| formula | space group | theory | result | measured |
|---|---|---|---|---|
| orthorhombic CaYNiS3 | Cmcm, No. 63 | r2SCAN+SOC | magnetocrystalline anisotropy coefficient 1.03 MJ/m³; magnetocrystalline anisotropy energy 0.79 meV per magnetic atom | - |
| ScFeNiP2 | I-4m2 | r2SCAN+SOC | magnetocrystalline anisotropy coefficient 0.18 MJ/m³; magnetocrystalline anisotropy energy 0.075 meV per magnetic atom; anisotropy field 1.6 T; hardness parameter κ 1.65; theoretical maximum energy product 17 kJ/m³ | - |
| cubic ScZrFe2 | Fm-3m, No. 225 | r2SCAN+SOC | magnetocrystalline anisotropy coefficient 0.40 MJ/m³; magnetocrystalline anisotropy energy 0.082 meV per magnetic atom | - |
| orthorhombic Fe3Ni2 | Immm, No. 71 | r2SCAN+SOC | magnetocrystalline anisotropy coefficient 0.061 MJ/m³; magnetocrystalline anisotropy energy 0.0044 meV per magnetic atom; anisotropy field 0.074 T; hardness parameter κ 0.13; theoretical maximum energy product 118 kJ/m³ | Ni0.4Fe0.6 (alloy, Fm-3m): magnetic anisotropy constant 0.001 MJ/m³ (single crystal, 298 K, nominal composition) |
| Zr3Mn2Ni | P4/mmm | r2SCAN+SOC | magnetocrystalline anisotropy coefficient 0.20 MJ/m³; magnetocrystalline anisotropy energy 0.067 meV per magnetic atom | - |
| tetragonal RuPt6Zn | P4/mmm, No. 123 | r2SCAN+SOC | magnetocrystalline anisotropy coefficient -4.10 MJ/m³; magnetocrystalline anisotropy energy -3.1 meV per magnetic atom | - |
| tetragonal Sc2Fe5AlB2 | P4/mbm, No. 127 | r2SCAN+SOC | magnetocrystalline anisotropy coefficient 1.53 MJ/m³; magnetocrystalline anisotropy energy 0.23 meV per magnetic atom; anisotropy field 5.2 T; hardness parameter κ 1.86; theoretical maximum energy product 111 kJ/m³ | - |
| Gd2MgO2Se2 | P42/nmc | r2SCAN+SOC | magnetocrystalline anisotropy coefficient -0.29 MJ/m³; magnetocrystalline anisotropy energy -0.13 meV per magnetic atom | - |
| V2Pd6Zn | Fmmm | r2SCAN+SOC | magnetocrystalline anisotropy coefficient 0.17 MJ/m³; magnetocrystalline anisotropy energy 0.070 meV per magnetic atom | - |
| Rh2MnAl | P4/mmm | r2SCAN+SOC | magnetocrystalline anisotropy coefficient -0.17 MJ/m³; magnetocrystalline anisotropy energy -0.059 meV per magnetic atom | - |
| orthorhombic Ni3Pt | Cmcm, No. 63 | r2SCAN+SOC | magnetocrystalline anisotropy coefficient 1.29 MJ/m³; magnetocrystalline anisotropy energy 0.13 meV per magnetic atom; anisotropy field 4.9 T; hardness parameter κ 1.91; theoretical maximum energy product 89 kJ/m³ | - |
| rhombohedral nickel(III) sulfide (Ni2S3) | R-3c, No. 167 | r2SCAN+SOC | magnetocrystalline anisotropy coefficient -0.36 MJ/m³; magnetocrystalline anisotropy energy -0.084 meV per magnetic atom | - |
| FeRh2Zn | P4/mmm | r2SCAN+SOC | magnetocrystalline anisotropy coefficient 0.67 MJ/m³; magnetocrystalline anisotropy energy 0.22 meV per magnetic atom | - |
| tetragonal BaCo2Ge2 | I4/mmm, No. 139 | r2SCAN+SOC | magnetocrystalline anisotropy coefficient 0.33 MJ/m³; magnetocrystalline anisotropy energy 0.10 meV per magnetic atom | - |
| rhombohedral NaMn(CN)3 | R-3, No. 148 | r2SCAN+SOC | magnetocrystalline anisotropy coefficient 0.0087 MJ/m³; magnetocrystalline anisotropy energy 0.0063 meV per magnetic atom | - |
| orthorhombic ZrCoGe | Pnma, No. 62 | r2SCAN+SOC | magnetocrystalline anisotropy coefficient 0.41 MJ/m³; magnetocrystalline anisotropy energy 0.12 meV per magnetic atom | - |
| tetragonal Sc3FeZn2 | P4/mmm, No. 123 | r2SCAN+SOC | magnetocrystalline anisotropy coefficient -0.040 MJ/m³; magnetocrystalline anisotropy energy -0.026 meV per magnetic atom | - |
| tetragonal Sc2TiCo5Si2 | P4/mbm, No. 127 | r2SCAN+SOC | magnetocrystalline anisotropy coefficient -0.23 MJ/m³; magnetocrystalline anisotropy energy -0.038 meV per magnetic atom | - |
| WMnCo2 | P4/mmm | r2SCAN+SOC | magnetocrystalline anisotropy coefficient 7.61 MJ/m³; magnetocrystalline anisotropy energy 0.81 meV per magnetic atom; anisotropy field 12 T; hardness parameter κ 2.02; theoretical maximum energy product 466 kJ/m³ | - |
| tetragonal CrNi2Rh5 | I4/mmm, No. 139 | r2SCAN+SOC | magnetocrystalline anisotropy coefficient 1.24 MJ/m³; magnetocrystalline anisotropy energy 0.27 meV per magnetic atom | - |
| orthorhombic V2Co3Rh3 | Pmmm, No. 47 | r2SCAN+SOC | magnetocrystalline anisotropy coefficient 0.075 MJ/m³; magnetocrystalline anisotropy energy 0.0094 meV per magnetic atom | - |
| tetragonal HfV2Pd9 | P4/mmm, No. 123 | r2SCAN+SOC | magnetocrystalline anisotropy coefficient 0.027 MJ/m³; magnetocrystalline anisotropy energy 0.015 meV per magnetic atom | - |
| orthorhombic perovskite potassium manganese trifluoride | Pnma, No. 62 | r2SCAN+SOC | magnetocrystalline anisotropy coefficient 0.0003 MJ/m³; magnetocrystalline anisotropy energy 0.0001 meV per magnetic atom | - |
| rhombohedral Ca3YNi8 | R3m, No. 160 | r2SCAN+SOC | magnetocrystalline anisotropy coefficient 0.0049 MJ/m³; magnetocrystalline anisotropy energy 0.0007 meV per magnetic atom | - |
| rhombohedral dichromium triselenide (Cr2Se3) | R-3c, No. 167 | r2SCAN+SOC | magnetocrystalline anisotropy coefficient -0.054 MJ/m³; magnetocrystalline anisotropy energy -0.017 meV per magnetic atom | - |
| hexagonal Ti3Fe3Ge2Si | P-62m, No. 189 | r2SCAN+SOC | magnetocrystalline anisotropy coefficient 0.11 MJ/m³; magnetocrystalline anisotropy energy 0.029 meV per magnetic atom | - |
| Ni6ZnGe | P-6m2 | r2SCAN+SOC | magnetocrystalline anisotropy coefficient 0.30 MJ/m³; magnetocrystalline anisotropy energy 0.027 meV per magnetic atom | - |
| orthorhombic Fe5IrPt4 | Pmmm, No. 47 | r2SCAN+SOC | magnetocrystalline anisotropy coefficient 0.42 MJ/m³; magnetocrystalline anisotropy energy 0.073 meV per magnetic atom | - |
| cubic MnRhCuGa | F-43m, No. 216 | r2SCAN+SOC | magnetocrystalline anisotropy coefficient 0.15 MJ/m³; magnetocrystalline anisotropy energy 0.049 meV per magnetic atom | - |
| rhombohedral LaCo2Cu | R-3m, No. 166 | r2SCAN+SOC | magnetocrystalline anisotropy coefficient -0.19 MJ/m³; magnetocrystalline anisotropy energy -0.043 meV per magnetic atom | - |
| Y2MgCo2 | Cmmm | r2SCAN+SOC | magnetocrystalline anisotropy coefficient 0.12 MJ/m³; magnetocrystalline anisotropy energy 0.040 meV per magnetic atom | - |
| orthorhombic SrMnBr4 | Cccm, No. 66 | r2SCAN+SOC | magnetocrystalline anisotropy coefficient 0.014 MJ/m³; magnetocrystalline anisotropy energy 0.018 meV per magnetic atom | - |